TiS2 (space group I-42d), (110) surface, 7.6 Å film
functional: HSE03
ionization potential (IP): 7.1 eV